{"formula": "Si–Si bond scission by HF2⁻ in water for the silicon model cluster Si(SiH3)F2–SiH3", "case": "explicit solvation by 2 further H2O, 1 mol dm⁻³ etchant, by an associative mechanism", "xc": "DLPNO-CCSD(T)/CBS//B3LYP-D4 plus ωB97M-V/SMD solvation", "remark": "this method missed its lab check", "Gibbs energy of activation at 25 °C taken as the largest increase from the reactants or any preceding minimum [kJ mol⁻¹]": 64.2, "log10 of the Eyring rate constant per bond (s⁻¹) at 25 °C and 1 M etchant": 1.6}
{"formula": "aqueous-phase oxidation of SiF3-Ge(GeH3)3 (a model cluster for SiGe) with H2O2 at the Si-Ge bond", "case": "with 3 extra water molecules treated explicitly, 1 mol L⁻¹ etchant, oxidation via a multistep mechanism", "xc": "LC-ωPBE-D3(BJ)/SMD//B3LYP-D4", "remark": "this method missed its lab check; ωB97M-V's barriers for Ge and SiGe are far above those from measured etch rates", "Gibbs energy of activation at 25 °C taken as the largest increase from the reactants or any preceding minimum [kJ mol⁻¹]": 87.1, "log10 of the Eyring rate constant per bond (s⁻¹) at 25 °C and 1 M etchant": -2.5}
{"formula": "aqueous oxidation of the Ge-Ge bond of Ge(OGeH3)3-GeH3 (a cluster model of germanium under its native oxide) by H2O2", "case": "with 3 extra water molecules treated explicitly, 1 mol L⁻¹ etchant, oxidation via a multistep mechanism", "xc": "r2SCAN-D4/SMD//B3LYP-D4", "remark": "this method missed its lab check; ωB97M-V's barriers for Ge and SiGe are far above those from measured etch rates", "Gibbs energy of activation at 25 °C taken as the largest increase from the reactants or any preceding minimum [kJ mol⁻¹]": 73.2, "log10 of the Eyring rate constant per bond (s⁻¹) at 25 °C and 1 M etchant": 0.0}
{"formula": "OH⁻-mediated In–P bond scission in the InP model cluster In(OH)2(H2O)-PH2 in water", "case": "1 further explicit water, etchant at 1 mol/L, a second alternative to the lowest path found, hydrolysis", "xc": "DLPNO-CCSD(T)/CBS//B3LYP-D4 plus ωB97M-V/SMD solvation", "remark": "this method missed its lab check; the metal has fewer neighbors than in many solids, so may react far more easily than its film; the metal may hold too few waters; with so few waters the barrier may be far off; ωB97M-V's barriers on metals are below measured ones", "Gibbs energy of activation at 25 °C taken as the largest increase from the reactants or any preceding minimum [kJ mol⁻¹]": 126.9}
{"formula": "Si–O bond-breaking reaction of the HF2⁻ anion with the aluminum silicate cluster SiF3-OAl(OH)2(H2O) in water", "case": "explicit solvation by 3 further H2O, 1 mol dm⁻³ etchant, by an associative mechanism", "xc": "LC-ωPBE-D3(BJ)/SMD//B3LYP-D4", "remark": "this method missed its lab check; another path, with a much lower barrier, may be taken instead; the metal has fewer neighbors than in many solids, so may react far more easily than its film; the metal may hold too few waters; forms with a further bridge, which can be much lower, were left out", "Gibbs energy of activation at 25 °C taken as the largest increase from the reactants or any preceding minimum [kJ mol⁻¹]": 46.8, "log10 of the Eyring rate constant per bond (s⁻¹) at 25 °C and 1 M etchant": 4.6}
{"formula": "the aqueous cleavage of the Si-O bond of Si(OH)2F-OSi(OH)3 (a cluster model of SiO2) by HF", "case": "1 further explicit water, etchant at 1 mol/L, associative path", "xc": "ωB97M-V/SMD//B3LYP-D4", "remark": "this method missed its lab check", "Gibbs energy of activation at 25 °C taken as the largest increase from the reactants or any preceding minimum [kJ mol⁻¹]": 54.9, "log10 of the Eyring rate constant per bond (s⁻¹) at 25 °C and 1 M etchant": 3.2, "log10 of the bimolecular Eyring rate constant per bond (L mol⁻¹ s⁻¹, 25 °C, dilute limit)": 3.2}
{"formula": "Si-O bond-breaking step in wet etching of low-k SiCOH (modeled by the Si(CH3)(OH)2-OSiH3 cluster) by H3PO4 in water", "case": "1 M etchant, 2 more waters treated explicitly, associative channel, distinct from the lowest-lying path found", "xc": "ωB97M-V/SMD//B3LYP-D4", "remark": "this method missed its lab check", "Gibbs energy of activation at 25 °C taken as the largest increase from the reactants or any preceding minimum [kJ mol⁻¹]": 81.4}
{"formula": "HF-induced cleavage of the Si-C bond of Si(OH)3-CH2F in water (cluster model of an as-deposited or plasma-treated low-k film)", "case": "1 M etchant, 3 more waters treated explicitly, associative channel, distinct from the lowest-lying path found", "xc": "ωB97M-V/C-PCM//B3LYP-D4", "remark": "this method missed its lab check", "Gibbs energy of activation at 25 °C taken as the largest increase from the reactants or any preceding minimum [kJ mol⁻¹]": 156.4}
{"formula": "the aqueous cleavage of the Si-N bond of Si(OH)3-NHSi(OH)3 (a cluster model of silicon nitride) by HF2⁻ with NH4⁺", "case": "3 further explicit waters, etchant at 1 mol/L, its parts already together, an alternative to the lowest path found, associative path", "xc": "ωB97M-V/C-PCM//B3LYP-D4", "remark": "this method missed its lab check; ωB97M-V's Si-N barriers are far below those from measured etch rates", "Gibbs energy of activation at 25 °C taken as the largest increase from the reactants or any preceding minimum [kJ mol⁻¹]": 51.5}
{"formula": "aqueous-phase reaction of Si(OH)3-OH with H3PO4 and H3O⁺ that breaks the Si–O bond", "case": "associative route in 1 M pre-associated etchant with 3 extra explicit solvent waters, an alternative to the lowest-lying route located", "xc": "PBE0-D3(BJ)/SMD//B3LYP-D4", "remark": "this method missed its lab check", "Gibbs energy of activation at 25 °C taken as the largest increase from the reactants or any preceding minimum [kJ mol⁻¹]": 64.9}
{"formula": "cleavage by aqueous H3PO4 of the Ti–N bond in a TiF3-NH2 cluster modeling the oxidized surface of titanium nitride", "case": "explicit solvation by 3 extra H2O, etchant conc. 1 M, alternate mechanism to the lowest found, via initial addition of the new ligand to the metal", "xc": "r2SCAN-D4/SMD//B3LYP-D4", "remark": "this method missed its lab check; the metal has fewer neighbors than in many solids, so may react far more easily than its film; the metal may hold too few waters; ωB97M-V's barriers on metals are below measured ones", "Gibbs energy of activation at 25 °C taken as the largest increase from the reactants or any preceding minimum [kJ mol⁻¹]": 41.0}
{"formula": "aqueous cleavage of the Si-Si bond of SiHF-Si on an edge of a ten-atom cage cut from silicon and capped with H, as on a (100) face (a cluster model of silicon) by acid hydrolysis with H3O⁺", "case": "explicit solvation by 3 further H2O, 1 mol dm⁻³ etchant, by an associative mechanism", "xc": "LC-ωPBE-D3(BJ)/SMD//B3LYP-D4", "remark": "this method missed its lab check; probably too high, as the hydronium must stay beside the bond", "Gibbs energy of activation at 25 °C taken as the largest increase from the reactants or any preceding minimum [kJ mol⁻¹]": 168.7, "log10 of the Eyring rate constant per bond (s⁻¹) at 25 °C and 1 M etchant": -16.8}
{"formula": "the aqueous cleavage of the Si-N bond of Si(NHSiH3)2(NH2)-NH2 (a cluster model of silicon nitride) by HO2⁻ (keeping its O-O bond)", "case": "3 further explicit waters, etchant at 1 mol/L, associative path", "xc": "r2SCAN-D4/SMD//B3LYP-D4", "remark": "this method missed its lab check; ωB97M-V's Si-N barriers are far below those from measured etch rates", "Gibbs energy of activation at 25 °C taken as the largest increase from the reactants or any preceding minimum [kJ mol⁻¹]": 33.7, "log10 of the Eyring rate constant per bond (s⁻¹) at 25 °C and 1 M etchant": 6.9}
{"formula": "Si–Si cleavage step in silicon wet etching by aqueous OH⁻ with N(CH3)4⁺ (cluster model Si(SiH3)2F-SiH3)", "case": "3 more waters included explicitly, 1 mol dm⁻³ etchant with its components already associated, proceeds associatively", "xc": "PBE0-D3(BJ)/SMD//B3LYP-D4", "remark": "this method missed its lab check", "Gibbs energy of activation at 25 °C taken as the largest increase from the reactants or any preceding minimum [kJ mol⁻¹]": 25.7, "log10 of the pseudo-first-order Eyring rate constant per bond in s⁻¹ at 25 °C and 1 mol/L preassociated etchant": 8.3}
{"formula": "cleavage of the Si–H bond in Si(SiH3)3-H (Si cluster model) by aqueous HF2⁻", "case": "no further explicit waters, etchant at 1 mol/L, associative path", "xc": "ωB97M-V/SMD//B3LYP-D4", "remark": "this method missed its lab check; with so few waters the barrier may be far off", "Gibbs energy of activation at 25 °C taken as the largest increase from the reactants or any preceding minimum [kJ mol⁻¹]": 74.6, "log10 of the Eyring rate constant per bond (s⁻¹) at 25 °C and 1 M etchant": -0.3, "log10 of the bimolecular Eyring rate constant per bond (L mol⁻¹ s⁻¹, 25 °C, dilute limit)": -0.3}
{"formula": "OH⁻-mediated Si–O bond scission in the SiO2 model cluster SiF3-OSi(OH)3 in water", "case": "no further explicit waters, etchant at 1 mol/L, associative path", "xc": "PBE0-D3(BJ)/SMD//B3LYP-D4", "remark": "this method missed its lab check; with so few waters the barrier may be far off", "Gibbs energy of activation at 25 °C taken as the largest increase from the reactants or any preceding minimum [kJ mol⁻¹]": 84.5, "log10 of the Eyring rate constant per bond (s⁻¹) at 25 °C and 1 M etchant": -2.0}
{"formula": "aqueous cleavage of the Ge-N bond of Ge(OH)3-NHGeH3 (a cluster model of germanium oxynitride) by H2O2 (keeping its O-O bond)", "case": "1 M etchant, 3 more waters treated explicitly, associative channel, distinct from the lowest-lying path found", "xc": "ωB97M-V/C-PCM//B3LYP-D4", "remark": "this method missed its lab check", "Gibbs energy of activation at 25 °C taken as the largest increase from the reactants or any preceding minimum [kJ mol⁻¹]": 72.5}
{"formula": "Si–Si bond scission by NH2O⁻ in water for the silicon model cluster SiHF2–SiH3", "case": "explicit solvation by 3 further H2O, 1 mol dm⁻³ etchant, by an associative mechanism", "xc": "DLPNO-CCSD(T)/CBS//B3LYP-D4 plus ωB97M-V/SMD solvation", "remark": "this method missed its lab check", "Gibbs energy of activation at 25 °C taken as the largest increase from the reactants or any preceding minimum [kJ mol⁻¹]": 59.0, "log10 of the Eyring rate constant per bond (s⁻¹) at 25 °C and 1 M etchant": 2.5}
{"formula": "aqueous cleavage of the Si-O bond of Si(CH=CH2)(CH3)2-OSiH3 (a cluster model of a silylated oxide or low-k film) by water (helped by H3PO4)", "case": "plus 3 explicit H2O, etchant conc. 1 M, proceeding directly with no adduct on a path other than the lowest found", "xc": "LC-ωPBE-D3(BJ)/SMD//B3LYP-D4", "remark": "this method missed its lab check", "Gibbs energy of activation at 25 °C taken as the largest increase from the reactants or any preceding minimum [kJ mol⁻¹]": 102.5}
{"formula": "Si-N bond-breaking reaction in wet etching of silicon nitride (modeled as a Si(NHSiH3)(NH2)2-NH2 cluster) by aqueous OH⁻ with N(CH3)4⁺", "case": "3 more waters included explicitly, 1 mol dm⁻³ etchant with its components already associated, proceeds associatively", "xc": "ωB97M-V/C-PCM//B3LYP-D4", "remark": "this method missed its lab check; ωB97M-V's Si-N barriers are far below those from measured etch rates", "Gibbs energy of activation at 25 °C taken as the largest increase from the reactants or any preceding minimum [kJ mol⁻¹]": 76.9, "log10 of the pseudo-first-order Eyring rate constant per bond in s⁻¹ at 25 °C and 1 mol/L preassociated etchant": -0.7}
{"formula": "the aqueous cleavage of the Si-O bond of SiH(CH3)2-OSiH3 (a cluster model of a silylated oxide or low-k film) by HF2⁻", "case": "3 further explicit waters, etchant at 1 mol/L, associative path", "xc": "ωB97M-V/C-PCM//B3LYP-D4", "remark": "this method missed its lab check", "Gibbs energy of activation at 25 °C taken as the largest increase from the reactants or any preceding minimum [kJ mol⁻¹]": 84.9, "log10 of the Eyring rate constant per bond (s⁻¹) at 25 °C and 1 M etchant": -2.1}
{"formula": "HO2⁻-mediated oxidation of the Si-Si bond of SiH3-SiH3 (cluster model for Si) in water", "case": "2 addl. explicit H2O, 1 M etchant, alt. path (not lowest found), stepwise oxidation", "xc": "PBE0-D3(BJ)/SMD//B3LYP-D4", "remark": "this method missed its lab check", "Gibbs energy of activation at 25 °C taken as the largest increase from the reactants or any preceding minimum [kJ mol⁻¹]": 51.4}
{"formula": "acetic-acid-assisted hydrolysis of the Si-O bond in SiF3-OSi(OH)3, a cluster model of SiO2, in aqueous solution", "case": "1 M etchant, 3 more waters treated explicitly, associative channel, distinct from the lowest-lying path found", "xc": "ωB97M-V/C-PCM//B3LYP-D4", "remark": "this method missed its lab check", "Gibbs energy of activation at 25 °C taken as the largest increase from the reactants or any preceding minimum [kJ mol⁻¹]": 45.3}
{"formula": "aqueous-phase Si–O bond scission by H3PO4 + H3O⁺ in the SiO2 model cluster Si(OSiH3)3-OSiH3", "case": "3 more waters included explicitly, 1 mol dm⁻³ etchant with its components already associated, proceeds associatively", "xc": "PBE0-D3(BJ)/SMD//B3LYP-D4", "remark": "this method missed its lab check", "Gibbs energy of activation at 25 °C taken as the largest increase from the reactants or any preceding minimum [kJ mol⁻¹]": 83.1, "log10 of the pseudo-first-order Eyring rate constant per bond in s⁻¹ at 25 °C and 1 mol/L preassociated etchant": -1.8}